BiInY2O7 (Ama2) by DFT-r2SCAN => highest phonon frequency at q = 0 for the cell used in the calculation 720.6 cm-1